Crystal	Symmetry	Method	Result
Ca2MnIr2	C2/c	DFT-r2SCAN	field gradient Vzz (Ir) -20.8 ×10²¹ V/m²; field gradient's asymmetry (Ir) 0.43; quadrupole coupling size (Ir) 411 MHz; highest NQR line (Ir) 212 MHz
MnAg<sub>3</sub>F<sub>7</sub>	No. 8	r2SCAN+U shifted to the HSE06 gap	refractive index at 589 nm 1.28